DFT results

| Crystal | Symmetry | System | Functional | Remark | Result |
|---|---|---|---|---|---|
| amorphous Si3N4 with 4.3 NH2 and 4.3 NH per nm² | - | reaction N-H* + HfCp(NMe2)3 → N-Hf(C5H5)(NMe2)2* + HNMe2 (HfCp(NMe2)3 = (cyclopentadienyl)tris(dimethylamido)hafnium) at a full inhibitor layer of methanesulfonic acid (bound by MeSO3H + NH2* → CH3SO3* + NH3; 3.4 per nm²), less one molecule per cell,, 1.16 nm² cell | r²SCAN+rVV10 | not checked against measurements; a spectator ligand has slipped on or left its metal; its edge-sharing tetrahedra may be unusually reactive; one patch of a glass that a learned potential made; the slab has a lower form | ΔE_rxn (separated reactants → adsorbed products) 0.91 eV |
| InP | - | Al interstitial (Al_{i}), net charge +3 per defect, number density 1 x 10^20/cm^3, scattering by free charge carriers excluded | r²SCAN + T-matrix and Boltzmann transport | this method missed its lab check on dopants that give free carriers; the defect's scattering is probably a little low | lattice contribution to thermal conductivity at room temperature including boundary scattering with Lb = 20 nm 3.23 W/m·K; lattice contribution to thermal conductivity at room temperature including boundary scattering with Lb = 100 nm 6.33 W/m·K; lattice contribution to thermal conductivity at room temperature including boundary scattering with Lb = 1000 nm 12.7 W/m·K |
| beta-Ga2O3 | C2/m | Si on Ga's site next to a vacancy of Ga, charge -1, spin 1/2, on the Ga site with 4 O at a mean 1.84 Å and the Ga site with 4 O at a mean 1.84 Å, about Cs symmetry, nucleus: Ga with 6 O at 1.91 to 2.05 Å, 2.05 Å from the atom with the most spin, mean of 2 alike | HSE06 | this charge is never the stable one; the isotropic part lacks core polarization | ⁶⁹Ga isotropic hyperfine coupling -83.8 MHz; b(⁶⁹Ga) (axial hf term, A∥ = a + 2b) 1.30 MHz |
| amorphous InGaZnO4 of low density (4.75 g/cm³) | - | Ga atom (neighbours O at 1.73, 1.79 and 1.81 Å; nearest metal Ga at 2.96 Å; 2.45 Å from the defect) at an O vacancy (charge +2; the missing O was bonded to 1 In and 1 Ga; nearest metals In at 2.4 Å, Ga at 2.5 Å, In at 3.0 Å, Ga at 3.3 Å and Zn at 3.3 Å) | LAK ΔSCF on r²SCAN geometries | not checked against measurements; a learned potential made the glass; includes a lasting rearrangement of the glass; without the cell's charged background, about 0.2 eV higher per unit of positive charge | Ga 2p binding energy relative to the average for gallium in the defect-free film 1.01 eV |
| H-adatom-decorated Re_W in isolated 1L 2H-WSe2 | - | - | HSE06 | the same atoms are lower as another defect; a hybrid suits the metal reservoir poorly; a lower bound, as the guest's own compounds aren't counted; not checked against measurements | ΔEf(D⁰) for W-rich growth, with hcp Re and H2 gas as the Re and H reservoirs 2.51 eV; ΔEf(D⁰) for Se-rich growth, with hcp Re and H2 gas as the Re and H reservoirs 0.56 eV |
| isolated Mg⁰–In⁰ atom pair | - | lowest-lying state found, measured from the free-atom dissociation limit | scalar-relativistic CCSD(T) | not checked against measurements | pair potential V(r) at r = 0.2 Å 10560.5 eV; pair potential V(r) at r = 0.25 Å 6493.6 eV; pair potential V(r) at r = 0.3 Å 4293.3 eV; pair potential V(r) at r = 0.35 Å 2997.3 eV; pair potential V(r) at r = 0.4 Å 2136.0 eV; pair potential V(r) at r = 0.45 Å 1536.5 eV |
| gas-phase dissociative ionization e⁻ + TaCl(OEt) → TaCl + OEt⁺ (rearranged) + 2 e⁻ | - | - | r²SCAN-D4//ωB97X-D3(BJ) | not checked against measurements; a ground state's spin is unsure | 0 K thermochemical threshold energy 12.00 eV |
| gaseous BCl3(OMe2) | - | name: trichloro(dimethyl ether)boron | PBE0-D3(BJ)//ωB97X-D3(BJ) | not checked against measurements; not a one-electron transition, so may not be a spectrum's first strong band | VDE (fragmented anion, loosely held together) 5.13 eV |
| monoclinic ZrO2 | P21/c | Al-on-Zr substitution (Al_{Zr}), charge 0, spin 1/2, about C1 symmetry, nucleus: Zr with 7 O at 2.04 to 2.30 Å, 4.77 Å from the atom with the most spin | HSE06 | a lower, rearranged state exists | ⁹¹Zr quadrupole coupling constant CQ -28.4 MHz; asymmetry parameter of the electric-field-gradient (EFG) tensor 0.47; spin density integrated over the atom's Voronoi cell 0.001 electrons |
| one Pt atom on substrate-free monolayer 1H-WSe2 with a W-centred vacancy complex that includes all six Se neighbours, three from each face | - | at the relaxed adatom position | r²SCAN+rVV10 | - | Bader charge of Pt -0.82 e; Hirshfeld atomic spin moment, Pt 0.00 μ_B; total spin moment of the cell 0 μ_B; closest Pt–W distance 2.52 Å |
| gas-phase reaction In(OMe)3 + NH3 → In(NH2)(OMe)2 + MeOH | - | - | transition-state theory on PBE0-D3(BJ) | not checked against measurements; the saddle lies below the separated products; the reactants first form a complex; the barrier from the reactants' complex may be much higher | common logarithm of the pseudo-unimolecular rate constant in s⁻¹ at 300 °C with the co-reactant at 100 Pa 6.8; common logarithm of the pseudo-unimolecular rate constant in s⁻¹ at 400 °C with the co-reactant at 100 Pa 6.2 |
| the aqueous equilibrium [Mo(H2O)6]³⁺ + NH3 ⇌ [Mo(NH3)(H2O)5]³⁺ + H2O | - | - | r²SCAN-D4/SMD//B3LYP-D4 with 12 explicit outer waters | the same calculation in ωB97M-V/SMD missed its lab check; the method's mean absolute error on like measurements is 1.9 log units | log K for binding at 25 °C 7.5 |
| m-HfO2 | - | Mo interstitial (Mo_{i}), overall spin moment 1 μB when the defect charge is +1, 0 μB when it is 0 | HISS | the spin is unsure; the host also self-traps holes; such values missed their lab check | vertical PL energy, valence band hole captured by the defect at q = 0 4.35 eV; vertical optical ionization energy, hole to the valence band, initial charge state +1 6.06 eV |
| H-Ge(111) surface with each top Ge atom singly terminated | - | etch step F2(g) → F (on the site's neighbour Ge and a further Ge) + F (on the site's own Ge), with the surface's Ge-Ge parted (the first reaction of F2 near the Ge-Ge back bond of (*Ge)3GeF), simulation cell of 1.25 nm² | r²SCAN+rVV10 | not checked against measurements | product energy minus the sum of the isolated reactant energies -4.69 eV |
| SiBrCl on Si-terminated Mo3Si(110) | - | - | optB88-vdW//rev-vdW-DF2 | the same calculation in rev-vdW-DF2 missed its lab check | ΔE_form (ref. HCl(g), SiH4(g), HBr(g), H2(g)) -2.69 eV |
| isolated Co⁰–Ge⁰ atom pair | - | lowest-lying state found, measured from the free-atom dissociation limit | scalar-relativistic r²SCAN | not checked against measurements; r2SCAN's free Co atom has a configuration that isn't the lowest in CCSD(T) | pair potential V(r) at r = 1.5 Å 6.074 eV; pair potential V(r) at r = 1.6 Å 2.368 eV; pair potential V(r) at r = 1.8 Å -1.343 eV; pair potential V(r) at r = 2 Å -2.607 eV |